r2SCAN predicts that Sr2TiFeO6 (Fm-3m) (in the Sr2RuFeO6 lattice) has a near-Fermi-level density of states (DOS, window half-width ≈ 0.2 eV) of 0.143 states/eV per atom, a spin polarisation near the Fermi level of 99.95 %, a c11 of 78.46 GPa, a c12 of 177.0 GPa, a c44 of 108.3 GPa and a largest local spin magnetic moment μ_spin of 3.331 μB.

PBEsol gives Li2CdGe (Fm-3m) a near-Fermi-level density of states (DOS, window half-width ≈ 0.2 eV) of 0.327 states/eV per atom and an average band velocity magnitude at EF of 8.801 10⁵ m/s.

MS2 predicts that an ultrathin sheet of NbMoS2Se2 has a near-Fermi-level density of states (DOS, window half-width ≈ 0.2 eV) of 0.497 states/eV per atom.

PBE+D3 gives BaPb2Sb2 (Cmc21) (remark: doubtful: it relaxed to a cell whose proportions differ from the given one's by over 8%) a near-Fermi-level density of states (DOS, window half-width ≈ 0.2 eV) of 0.128 states/eV per atom.

PW91 predicts that WMo3 (P2/m) has a near-Fermi-level density of states (DOS, window half-width ≈ 0.2 eV) of 0.581 states/eV per atom.

PBE gives MnCoNi6 (P4/mmm) (ε_biax = +0.8% in the (001) plane) a near-Fermi-level density of states (DOS, window half-width ≈ 0.2 eV) of 1.149 states/eV per atom, a spin polarisation near the Fermi level of -61.82 % and a largest local spin magnetic moment μ_spin of 3.188 μB.

PBEsol gives Cr3Mn3Bi2 (P-6m2) a near-Fermi-level density of states (DOS, window half-width ≈ 0.2 eV) of 0.910 states/eV per atom, a spin polarisation near the Fermi level of 20.42 % and a largest local spin magnetic moment μ_spin of 2.122 μB.

PBE predicts that ZrN (P-6m2) has a near-Fermi-level density of states (DOS, window half-width ≈ 0.2 eV) of 0.771 states/eV per atom, an average band velocity magnitude at EF of 3.086 10⁵ m/s, a G_VRH of 115.7 GPa, an E_VRH of 295.9 GPa, a c11 of 407.5 GPa and a c12 of 140.6 GPa. Experiment gives ZrN (NaCl type, Fm-3m) a shear modulus of 159 GPa. Experiment gives ZrN (fcc, Fm-3m) a Young's modulus of 495 GPa.

LDA gives TiMoS4 (P-6m2) (ε_biax = -1.5% in the (0001) plane) (remark: doubtful) a near-Fermi-level density of states (DOS, window half-width ≈ 0.2 eV) of 0.190 states/eV per atom.

MS2 predicts that Au2AlBC2 (P-6m2) has a near-Fermi-level density of states (DOS, window half-width ≈ 0.2 eV) of 0.178 states/eV per atom.

PBE gives iron diantimonide (FeSb2) (Pnnm) a near-Fermi-level density of states (DOS, window half-width ≈ 0.2 eV) of 0.807 states/eV per atom, a spin polarisation near the Fermi level of -65.28 % and a largest local spin magnetic moment μ_spin of 1.049 μB.

r2SCAN gives palladium silicide (Pd2Si) (P63/mmc) a near-Fermi-level density of states (DOS, window half-width ≈ 0.2 eV) of 0.429 states/eV per atom.

PBEsol gives Na2CdSi (F-43m) (remark: doubtful) a near-Fermi-level density of states (DOS, window half-width ≈ 0.2 eV) of 0.068 states/eV per atom.

rev-vdW-DF2 gives cesium (Cs) (Im-3m) a near-Fermi-level density of states (DOS, window half-width ≈ 0.2 eV) of 1.266 states/eV per atom and an average band velocity magnitude at EF of 5.272 10⁵ m/s.

LDA gives AgIn (P4/mmm) (ε_biax = +3% in the (110) plane) a near-Fermi-level density of states (DOS, window half-width ≈ 0.2 eV) of 0.330 states/eV per atom, an average band velocity magnitude at EF of 12.31 10⁵ m/s, an E_strain of 9.114 meV/atom and a mean in-plane stress (negative in compression) of 2.470 GPa.

GFN1-xTB (tight binding) gives an ultrathin sheet of NbSSe a near-Fermi-level density of states (DOS, window half-width ≈ 0.2 eV) of 1.536 states/eV per atom and an average two-dimensional elastic modulus E2D of 38.35 N/m.

LDA gives MgAu2PbSn2 (R3m) a near-Fermi-level density of states (DOS, window half-width ≈ 0.2 eV) of 0.409 states/eV per atom.

PBE gives Co4N (Pm-3m) a near-Fermi-level density of states (DOS, window half-width ≈ 0.2 eV) of 1.351 states/eV per atom, a spin polarisation near the Fermi level of -80.83 %, a G_VRH of 96.53 GPa, an E_VRH of 253.1 GPa, a c11 of 398.2 GPa and a c12 of 135.4 GPa.

PBE gives a sheet of Ta4SeP a near-Fermi-level density of states (DOS, window half-width ≈ 0.2 eV) of 0.395 states/eV per atom.

RPBE predicts that AgAu2Pt (F-43m) (in the AgAu2In lattice) has a near-Fermi-level density of states (DOS, window half-width ≈ 0.2 eV) of 0.353 states/eV per atom and an average band velocity magnitude at EF of 8.202 10⁵ m/s.

r2SCAN predicts that Mo2Al (I4/mmm) has a near-Fermi-level density of states (DOS, window half-width ≈ 0.2 eV) of 0.774 states/eV per atom and an average band velocity magnitude at EF of 3.552 10⁵ m/s.

PBE+D4 gives gallium(II) sulfide (GaS) (P63/mmc) (initially NiAs-type) a near-Fermi-level density of states (DOS, window half-width ≈ 0.2 eV) of 0.298 states/eV per atom, an average band velocity magnitude at EF of 7.396 10⁵ m/s and an E − E(P63/mmc) of 227.5 meV/atom.

PBE predicts that Mo2CoNiSi2 (R-3m) (+2% biaxial strain in the (0001) plane) has a near-Fermi-level density of states (DOS, window half-width ≈ 0.2 eV) of 0.592 states/eV per atom.

WC gives V (Im-3m) a near-Fermi-level density of states (DOS, window half-width ≈ 0.2 eV) of 1.725 states/eV per atom and an average band velocity magnitude at EF of 4.056 10⁵ m/s.